Relaxed structures from a DFT study of SiH3SiH2SiH2 adsorbed on Si-terminated CoSi2(111) precovered with 3.4 (EtCp) per nm²

They can include metastable forms and reference structures, such as a clean host or a free molecule. Learned potentials proposed many of the starting structures, and made any amorphous part.

A slab (C35Co48H52Si99), relaxed in rev-vdW-DF2 with the first 72 atoms held:
234
Lattice="13.1029 0 0 -6.5515 11.3475 0 0 0 30" pbc="T T F"
Si 4.368 0 6
Si 10.919 0 6
Si 1.092 1.891 6
Si 7.643 1.891 6
Si -2.184 3.783 6
Si 4.368 3.783 6
Si 1.092 5.674 6
Si 7.643 5.674 6
Si -2.184 7.565 6
Si 4.368 7.565 6
Si -5.46 9.456 6
Si 1.092 9.456 6
Co 2.184 0 6.772
Co 8.735 0 6.772
Co -1.092 1.891 6.772
Co 5.46 1.891 6.772
Co 2.184 3.783 6.772
Co 8.735 3.783 6.772
Co -1.092 5.674 6.772
Co 5.459 5.674 6.772
Co -4.368 7.565 6.772
Co 2.184 7.565 6.772
Co -1.092 9.456 6.772
Co 5.459 9.456 6.772
Si 0 0 7.544
Si 6.551 0 7.544
Si 3.276 1.891 7.544
Si 9.827 1.891 7.544
Si 0 3.783 7.544
Si 6.551 3.783 7.544
Si -3.276 5.674 7.544
Si 3.276 5.674 7.544
Si 0 7.565 7.544
Si 6.551 7.565 7.544
Si -3.276 9.456 7.544
Si 3.276 9.456 7.544
Si 2.184 0 9.088
Si 8.735 0 9.088
Si -1.092 1.891 9.088
Si 5.46 1.891 9.088
Si 2.184 3.783 9.088
Si 8.735 3.783 9.088
Si -1.092 5.674 9.088
Si 5.459 5.674 9.088
Si -4.368 7.565 9.088
Si 2.184 7.565 9.088
Si -1.092 9.456 9.088
Si 5.459 9.456 9.088
Co 0 0 9.861
Co 6.551 0 9.861
Co 3.276 1.891 9.861
Co 9.827 1.891 9.861
Co 0 3.783 9.861
Co 6.551 3.783 9.861
Co -3.276 5.674 9.861
Co 3.276 5.674 9.861
Co 0 7.565 9.861
Co 6.551 7.565 9.861
Co -3.276 9.456 9.861
Co 3.276 9.456 9.861
Si 4.368 0 10.633
Si 10.919 0 10.633
Si 1.092 1.891 10.633
Si 7.643 1.891 10.633
Si -2.184 3.783 10.633
Si 4.368 3.783 10.633
Si 1.092 5.674 10.633
Si 7.643 5.674 10.633
Si -2.184 7.565 10.633
Si 4.368 7.565 10.633
Si -5.46 9.456 10.633
Si 1.092 9.456 10.633
Si 6.566 0.031 12.173
Si 3.283 1.896 12.165
Si 9.837 1.908 12.178
Si -0.013 3.801 12.18
Si 6.569 3.766 12.181
Si -3.274 5.672 12.17
Si 3.267 5.677 12.17
Si 6.564 7.54 12.169
Si 0.009 7.597 12.184
Si -3.274 9.45 12.169
Si 3.295 9.456 12.179
Si 6.54 11.33 12.189
Co 4.376 0.001 12.933
Co 1.092 1.897 12.903
Co 4.374 3.792 12.937
Co 7.665 5.652 12.945
Co -2.179 7.554 12.942
Co 4.386 7.551 12.944
Co 7.64 9.43 12.943
Co 1.117 9.502 12.948
Co 10.897 0.006 12.979
Co 7.684 1.893 13.017
Co -2.195 3.806 12.982
Co 1.076 5.694 12.957
Si 2.195 7.584 13.645
Si -4.367 11.341 13.648
Si -1.081 1.897 13.654
Si 5.456 1.889 13.657
Si 2.174 3.792 13.66
Si 5.461 5.668 13.717
Si -4.363 7.564 13.723
Si 5.469 9.436 13.697
Si -1.086 9.476 13.662
Si 8.742 0.011 13.803
Si 8.747 3.778 13.794
Si -1.09 5.694 13.768
Si 1.141 1.911 15.195
Si 4.291 3.802 15.247
Si 7.624 5.689 15.191
Si -2.179 7.6 15.225
Si 4.311 0.007 15.284
Si 10.872 0 15.285
Si 7.684 1.833 15.332
Si -2.147 3.781 15.269
Si 1.089 5.692 15.283
Si 4.399 7.489 15.277
Si -5.413 9.384 15.264
Si 1.101 9.552 15.264
Co -1.038 1.886 15.926
Co 5.439 1.91 15.907
Co 2.189 7.618 15.897
Co -1.106 9.447 15.925
Co -4.424 11.342 15.927
Co 2.165 3.794 15.951
Co 5.47 9.433 15.984
Co 5.48 5.639 16.057
Co 8.738 7.504 16.084
Co 8.746 3.789 16.24
Co -1.095 5.701 16.201
Co 8.73 0.027 16.296
Si 6.491 3.739 16.436
Si -3.244 5.707 16.519
Si 6.533 11.328 16.532
Si 0.06 7.656 16.557
Si 3.321 9.405 16.636
Si 0.028 3.749 16.657
Si 6.388 0 16.813
Si 3.267 1.91 16.815
Si 9.98 1.933 16.793
Si 3.197 5.715 16.779
Si 6.508 7.614 16.822
Si -3.248 9.475 16.792
C 1.58 0.01 17.925
C 7.695 4.091 18.047
C 6.471 5.054 17.997
C 8.566 6.416 18.038
C 8.927 4.881 18.073
C 8.845 0.568 18.253
C 7.037 6.467 18.339
C 2.833 10.541 18.399
C 2.26 1.254 18.499
Si -1.056 6.263 18.461
C -4.165 10.156 18.461
H -1.748 11.16 18.487
H -5.966 11.286 18.464
H 7.855 0.825 18.617
H 1.573 2.103 18.64
C 5.861 0.032 18.717
C 9.908 1.521 18.716
H 7.621 3.232 18.725
H 5.735 4.725 18.741
C 3.26 5.713 18.735
H -4.809 9.286 18.651
H 9.691 4.551 18.784
H 4.144 5.054 18.832
H -3.96 6.976 18.785
H -2 7.41 18.786
H 2.132 9.785 18.777
H 0.242 6.957 18.872
H 4.211 7.775 18.951
H 5.626 2.262 19.064
C 4.125 10.714 19.096
C 10.951 0.685 19.32
H 9.589 2.401 19.29
C 3.521 7.038 19.363
H 4.757 9.881 19.4
C 5.986 1.311 19.459
H -0.321 1.772 19.505
H 1.82 4.105 19.468
H -0.126 9.3 19.463
C 2.24 5.096 19.626
C -0.15 10.372 19.665
C -3.573 10.722 19.699
C 2.861 0.732 19.757
C 6.786 6.664 19.845
H 6.622 8.825 19.932
H 5.722 6.46 20.043
C 12.038 1.274 20.157
H 7.353 5.861 20.365
H 8.218 8.216 20.442
Si -1.354 5.085 20.505
C 2.788 7.157 20.508
C 7.138 8.009 20.46
H -3.118 10.103 20.476
H 10.473 4.292 20.604
H 6.75 10.882 20.604
C 6.552 1.089 20.684
H 11.586 2.098 20.735
H 3.899 2.364 20.691
C 2.02 5.929 20.678
C 0.252 11.006 20.804
C 3.123 1.618 20.936
H -0.269 4.139 20.906
H 3.21 9.188 21.049
C 12.714 0.304 21.124
H 2.207 2.219 21.103
H 9.003 2.327 21.37
H 6.591 3.113 21.363
H 1.373 5.729 21.532
H 6.821 8.041 21.514
C 2.785 8.278 21.5
C 6.858 2.109 21.739
H 0.696 10.529 21.678
H 5.413 11.142 21.749
H 0.302 0.843 21.788
H -2.916 7.505 21.805
H 1.742 8.517 21.771
H -0.527 7.849 21.922
H 4.403 0.288 22.096
Si -1.607 6.825 22.064
C 3.482 0.876 22.22
C 8.321 2.098 22.202
H 2.678 0.182 22.51
H 4.614 7.71 22.547
H 8.606 1.112 22.599
H 6.211 1.929 22.617
C 3.559 7.924 22.778
H 3.635 1.582 23.049
H 8.49 2.843 22.994
H 3.138 7.031 23.263
H -1.609 6.347 23.482
H 3.528 8.751 23.503

A slab (C35Co48H52Si99), relaxed in rev-vdW-DF2 with the first 72 atoms held:
234
Lattice="13.1029 0 0 -6.5515 11.3475 0 0 0 30" pbc="T T F"
Si 4.368 0 6
Si 10.919 0 6
Si 1.092 1.891 6
Si 7.643 1.891 6
Si -2.184 3.783 6
Si 4.368 3.783 6
Si 1.092 5.674 6
Si 7.643 5.674 6
Si -2.184 7.565 6
Si 4.368 7.565 6
Si -5.46 9.456 6
Si 1.092 9.456 6
Co 2.184 0 6.772
Co 8.735 0 6.772
Co -1.092 1.891 6.772
Co 5.46 1.891 6.772
Co 2.184 3.783 6.772
Co 8.735 3.783 6.772
Co -1.092 5.674 6.772
Co 5.459 5.674 6.772
Co -4.368 7.565 6.772
Co 2.184 7.565 6.772
Co -1.092 9.456 6.772
Co 5.459 9.456 6.772
Si 0 0 7.544
Si 6.551 0 7.544
Si 3.276 1.891 7.544
Si 9.827 1.891 7.544
Si 0 3.783 7.544
Si 6.551 3.783 7.544
Si -3.276 5.674 7.544
Si 3.276 5.674 7.544
Si 0 7.565 7.544
Si 6.551 7.565 7.544
Si -3.276 9.456 7.544
Si 3.276 9.456 7.544
Si 2.184 0 9.088
Si 8.735 0 9.088
Si -1.092 1.891 9.088
Si 5.46 1.891 9.088
Si 2.184 3.783 9.088
Si 8.735 3.783 9.088
Si -1.092 5.674 9.088
Si 5.459 5.674 9.088
Si -4.368 7.565 9.088
Si 2.184 7.565 9.088
Si -1.092 9.456 9.088
Si 5.459 9.456 9.088
Co 0 0 9.861
Co 6.551 0 9.861
Co 3.276 1.891 9.861
Co 9.827 1.891 9.861
Co 0 3.783 9.861
Co 6.551 3.783 9.861
Co -3.276 5.674 9.861
Co 3.276 5.674 9.861
Co 0 7.565 9.861
Co 6.551 7.565 9.861
Co -3.276 9.456 9.861
Co 3.276 9.456 9.861
Si 4.368 0 10.633
Si 10.919 0 10.633
Si 1.092 1.891 10.633
Si 7.643 1.891 10.633
Si -2.184 3.783 10.633
Si 4.368 3.783 10.633
Si 1.092 5.674 10.633
Si 7.643 5.674 10.633
Si -2.184 7.565 10.633
Si 4.368 7.565 10.633
Si -5.46 9.456 10.633
Si 1.092 9.456 10.633
Si 6.56 0.043 12.174
Si 3.285 1.902 12.168
Si 9.847 1.896 12.181
Si -0.015 3.795 12.178
Si 6.56 3.776 12.179
Si -3.269 5.667 12.172
Si 3.276 5.688 12.173
Si 6.566 7.538 12.179
Si -0.007 7.578 12.177
Si -3.29 9.45 12.175
Si 3.304 9.458 12.176
Si -6.541 11.329 12.188
Co 4.371 0.004 12.935
Co 1.095 1.901 12.905
Co 4.374 3.801 12.94
Co -2.185 7.55 12.948
Co 1.102 9.489 12.897
Co 7.678 1.918 12.99
Co -2.193 3.799 12.988
Co 7.67 5.645 12.952
Co 1.073 5.681 12.951
Co 4.397 7.577 12.987
Co 7.624 9.428 12.977
Co 4.388 11.34 12.956
Si 2.185 7.581 13.6
Si -1.097 9.475 13.647
Si 8.743 0.01 13.716
Si -1.074 1.895 13.672
Si 5.459 1.897 13.668
Si 2.181 3.794 13.676
Si 5.469 5.67 13.723
Si 8.736 7.561 13.728
Si -4.366 11.344 13.656
Si 8.758 3.764 13.809
Si -1.093 5.682 13.772
Si 5.479 9.445 13.8
Si 10.901 0.021 15.227
Si 1.147 1.928 15.196
Si 7.653 5.655 15.202
Si -2.168 7.586 15.23
Si 1.036 9.497 15.168
Si 4.344 0.011 15.308
Si 7.689 1.819 15.315
Si -2.152 3.761 15.29
Si 4.311 3.794 15.255
Si 1.082 5.672 15.275
Si 4.43 7.47 15.317
Si 7.663 9.394 15.31
Co 2.195 7.598 15.841
Co 2.155 0.015 15.927
Co 5.45 1.907 15.923
Co -1.105 9.447 15.916
Co -1.047 1.891 15.956
Co 2.181 3.797 15.976
Co 5.521 5.62 16.058
Co 8.754 7.489 16.069
Co 2.156 11.288 16.066
Co -1.097 5.691 16.203
Co 5.465 9.46 16.206
Co 8.77 3.738 16.295
Si 3.262 9.426 16.432
Si 0.038 0.047 16.549
Si 6.51 3.715 16.488
Si -3.246 5.681 16.542
Si 0.077 7.65 16.548
Si 0.044 3.745 16.686
Si 6.493 0.007 16.81
Si 9.947 1.804 16.803
Si 3.307 1.907 16.836
Si 3.206 5.72 16.776
Si 6.562 7.583 16.833
Si -3.246 9.467 16.765
C 1.665 0.053 17.939
C 6.488 5.074 18.03
C 2.873 10.645 18.002
C 7.693 4.084 18.1
C 8.945 4.845 18.121
C 8.615 6.385 18.074
C 4.197 9.753 18.185
C 7.089 6.48 18.368
C -4.13 10.148 18.428
H 0.675 0.029 18.473
C 9.848 0.709 18.474
C 2.396 1.26 18.544
Si -1.05 6.295 18.455
H 4.403 6.437 18.619
H -4.814 9.308 18.626
H 2.056 10.232 18.608
H -1.488 11.108 18.612
C 3.397 5.974 18.707
H 4.019 8.774 18.652
C -0.4 11.292 18.738
H 1.737 2.114 18.778
H 7.618 3.233 18.785
H 9.708 4.505 18.829
H 5.719 4.784 18.753
H -3.889 6.949 18.797
H -1.938 7.491 18.751
H 0.289 6.908 18.859
C 5.057 10.613 19.008
H 9.051 1.167 19.085
C 11.127 0.517 19.207
H 5.944 2.151 19.196
H 3.941 3.818 19.245
H 2.317 7.925 19.229
H -0.802 2.281 19.301
H 0.121 9.169 19.386
C 6.33 1.187 19.526
C 2.601 6.92 19.539
H 5.943 10.208 19.493
C 3.49 4.757 19.563
C 0.148 10.232 19.626
C -3.452 10.651 19.645
C 3.048 0.66 19.747
C 6.826 6.69 19.876
C 11.776 1.597 20.003
H 5.736 6.668 20.05
H 6.977 8.847 20.184
H 7.219 5.782 20.381
H -2.988 9.99 20.381
H 10.989 2.212 20.461
Si -1.295 5.194 20.542
H -4.603 7.98 20.474
H -2.456 4.252 20.637
C 7.407 7.914 20.571
H 0.49 0.556 20.674
C 6.897 0.899 20.735
H 4.241 2.164 20.713
C 2.895 5.012 20.759
C 2.368 6.37 20.765
C 0.586 10.808 20.783
H -0.077 4.424 20.949
C 3.417 1.471 20.951
C -0.364 1.114 21.088
H 8.989 2.769 21.114
H 2.55 2.121 21.172
H 0.042 1.97 21.647
H 2.808 4.319 21.597
H 1.034 7.808 21.607
H 7.182 7.87 21.647
H 1.028 10.286 21.635
H 6.569 2.772 21.706
H -1.417 8.227 21.676
H 12.222 0.454 21.802
C 7.163 1.854 21.859
C 1.765 7.057 21.949
H 4.647 0.012 22.009
C 8.642 2.225 22.006
H 9.27 1.327 22.117
Si -1.841 6.862 22.115
C 3.77 0.651 22.188
H 3.358 8.519 22.231
H -3.33 6.878 22.267
H 2.931 0.001 22.481
H 1.215 6.328 22.567
H 6.806 1.406 22.804
C 2.829 7.75 22.816
H 8.811 2.872 22.879
H 4 1.311 23.038
H 3.579 7.028 23.172
H -1.257 6.6 23.468
H 2.375 8.233 23.694

A slab (C35Co48H52Si99), relaxed in rev-vdW-DF2 with the first 72 atoms held:
234
Lattice="13.1029 0 0 -6.5515 11.3475 0 0 0 30" pbc="T T F"
Si 4.368 0 6
Si 10.919 0 6
Si 1.092 1.891 6
Si 7.643 1.891 6
Si -2.184 3.783 6
Si 4.368 3.783 6
Si 1.092 5.674 6
Si 7.643 5.674 6
Si -2.184 7.565 6
Si 4.368 7.565 6
Si -5.46 9.456 6
Si 1.092 9.456 6
Co 2.184 0 6.772
Co 8.735 0 6.772
Co -1.092 1.891 6.772
Co 5.46 1.891 6.772
Co 2.184 3.783 6.772
Co 8.735 3.783 6.772
Co -1.092 5.674 6.772
Co 5.459 5.674 6.772
Co -4.368 7.565 6.772
Co 2.184 7.565 6.772
Co -1.092 9.456 6.772
Co 5.459 9.456 6.772
Si 0 0 7.544
Si 6.551 0 7.544
Si 3.276 1.891 7.544
Si 9.827 1.891 7.544
Si 0 3.783 7.544
Si 6.551 3.783 7.544
Si -3.276 5.674 7.544
Si 3.276 5.674 7.544
Si 0 7.565 7.544
Si 6.551 7.565 7.544
Si -3.276 9.456 7.544
Si 3.276 9.456 7.544
Si 2.184 0 9.088
Si 8.735 0 9.088
Si -1.092 1.891 9.088
Si 5.46 1.891 9.088
Si 2.184 3.783 9.088
Si 8.735 3.783 9.088
Si -1.092 5.674 9.088
Si 5.459 5.674 9.088
Si -4.368 7.565 9.088
Si 2.184 7.565 9.088
Si -1.092 9.456 9.088
Si 5.459 9.456 9.088
Co 0 0 9.861
Co 6.551 0 9.861
Co 3.276 1.891 9.861
Co 9.827 1.891 9.861
Co 0 3.783 9.861
Co 6.551 3.783 9.861
Co -3.276 5.674 9.861
Co 3.276 5.674 9.861
Co 0 7.565 9.861
Co 6.551 7.565 9.861
Co -3.276 9.456 9.861
Co 3.276 9.456 9.861
Si 4.368 0 10.633
Si 10.919 0 10.633
Si 1.092 1.891 10.633
Si 7.643 1.891 10.633
Si -2.184 3.783 10.633
Si 4.368 3.783 10.633
Si 1.092 5.674 10.633
Si 7.643 5.674 10.633
Si -2.184 7.565 10.633
Si 4.368 7.565 10.633
Si -5.46 9.456 10.633
Si 1.092 9.456 10.633
Si 3.287 1.915 12.168
Si 9.836 1.87 12.186
Si 0.007 3.788 12.181
Si 6.555 3.783 12.177
Si 3.283 5.675 12.171
Si 9.802 5.682 12.185
Si -0.005 7.576 12.172
Si 6.556 7.554 12.177
Si 3.29 9.434 12.177
Si -3.28 9.459 12.178
Si 0.023 11.342 12.185
Si 6.555 11.331 12.174
Co 4.378 0.014 12.909
Co 1.096 1.887 12.947
Co 7.655 1.889 12.942
Co -2.184 3.783 12.903
Co 1.093 5.69 12.941
Co -2.196 7.573 12.943
Co 7.646 9.438 12.946
Co 4.383 3.808 12.996
Co 7.618 5.673 12.985
Co 4.386 7.542 12.951
Co 1.11 9.456 12.967
Co 4.37 11.325 12.963
Si 2.184 3.793 13.647
Si 2.196 0.003 13.656
Si 5.473 1.894 13.662
Si 12.011 1.888 13.656
Si 8.74 3.778 13.691
Si -1.108 5.681 13.673
Si 2.183 7.57 13.72
Si 8.727 7.558 13.749
Si -1.09 9.459 13.654
Si 5.47 9.456 13.725
Si 2.198 11.335 13.725
Si 5.468 5.663 13.811
Si 4.388 0.031 15.218
Si -2.168 3.77 15.197
Si 1.016 5.705 15.243
Si 4.36 7.577 15.195
Si -5.421 9.492 15.245
Si 1.104 1.862 15.297
Si 7.685 1.878 15.266
Si 4.42 3.734 15.324
Si 7.641 5.587 15.3
Si -2.195 7.565 15.262
Si 1.106 9.391 15.315
Si 4.43 11.298 15.307
Co -1.089 1.892 15.922
Co 5.51 1.864 15.926
Co 2.172 3.803 15.902
Co -1.103 9.473 15.919
Co -4.325 11.346 15.925
Co 8.774 3.754 15.982
Co -1.126 5.679 15.969
Co 2.217 11.317 16.031
Co 2.217 7.527 16.056
Co 8.727 7.53 16.115
Co 5.502 9.404 16.062
Co 5.467 5.65 16.278
Si 3.224 5.644 16.476
Si 6.589 7.57 16.482
Si 9.862 1.878 16.63
Si -0.015 3.793 16.593
Si -3.25 9.489 16.599
Si 0.023 11.332 16.612
Si 3.285 1.905 16.745
Si 9.849 5.609 16.68
Si 0.024 0.027 16.793
Si -0.09 7.584 16.787
Si 3.271 9.502 16.779
Si 6.617 3.672 16.904
C 3.221 7.085 18.035
C 5.408 8.306 17.994
C 4.378 6.052 18.084
C 5.668 6.759 18.074
C 3.889 8.469 18.303
Si -4.053 7.574 18.417
H 0.861 1.357 18.543
H 4.478 2.92 18.529
C 3.577 2.28 18.639
H 1.083 8.291 18.615
C 0.232 0.447 18.685
C 0.074 7.841 18.708
H 6.028 8.851 18.718
H 8.021 1.505 18.835
H 7.905 4.175 18.812
H 4.259 5.216 18.78
H 6.434 6.434 18.787
H 2.457 6.834 18.779
H -2.88 8.483 18.764
C 6.99 3.552 18.86
H 2.058 3.936 19.068
H -1.357 4.054 19.141
H 7.918 8.245 19.147
H 11.371 1.49 19.174
H -0.875 9.845 19.222
H 4.651 0.371 19.251
H 0.587 5.681 19.274
H -4.624 10.396 19.264
C 7.349 2.188 19.357
C 2.541 3.022 19.414
C 12.151 0.811 19.508
C 3.917 1.13 19.515
C -0.684 8.819 19.536
C -5.575 10.838 19.544
C 0.149 6.633 19.576
H 1.938 9.979 19.748
C 3.825 8.912 19.768
H 4.474 9.796 19.84
C 6.09 4.07 19.938
H 9.812 2.875 20.03
H 5.695 5.076 20.008
Si 10.688 4.071 20.196
Si 9.357 6.004 20.197
H 4.319 8.118 20.369
C 2.477 9.252 20.376
H 1.838 8.372 20.529
C 6.765 1.969 20.57
C 2.343 2.407 20.615
H 7.983 5.592 20.629
C 12.238 0.203 20.728
C 3.199 1.227 20.666
C 6.88 10.711 20.734
C -0.435 6.915 20.773
C -0.929 8.29 20.768
C 5.982 3.143 20.919
H 7.494 0.008 20.996
H 0.721 3.588 21.34
H -3.284 6.905 21.297
H 2.623 9.712 21.364
H 3.228 0.528 21.504
H 10.267 0.475 21.494
C 6.938 0.812 21.497
H -1.75 3.956 21.536
H -0.517 6.23 21.619
H -1.827 10.004 21.649
H 7.206 10.089 21.569
C 1.461 2.871 21.732
H 5.946 0.403 21.753
H 5.417 3.262 21.845
C 11.294 0.392 21.885
C -1.531 8.987 21.949
H 0.888 2.015 22.128
H -2.459 8.473 22.258
H 11.503 1.37 22.358
H 2.805 4.406 22.505
H 4.658 9.649 22.535
H 8.63 1.679 22.576
C 7.651 1.226 22.794
C 2.261 3.522 22.87
H 0.37 9.532 22.877
C 4.814 10.652 22.959
C -0.576 9.041 23.149
H 3.001 2.821 23.286
H 7.06 1.969 23.35
H 7.809 0.361 23.455
H -0.334 8.029 23.507
H 5.793 10.649 23.461
H 1.598 3.839 23.689
H 4.048 10.818 23.731
H -1.023 9.596 23.987
